First-principles data

When Hf/N-terminated HfN(100) with adsorbed Hf(NH2)(HI)I3 is calculated with rev-vdW-DF2 (remark: the program warned about an electronic state), the shortest bond from adsorbate Hf to surface N is 2.18 Å, the shortest bond from adsorbate Hf to surface Hf is 3.17 Å, the shortest bond from adsorbate I to surface Hf is 2.96 Å, the shortest bond from adsorbate N to surface Hf is 2.25 Å, the longest Hf-I bond length within the adsorbate is 3.26 Å and the I-H bond length within the adsorbate is 1.64 Å.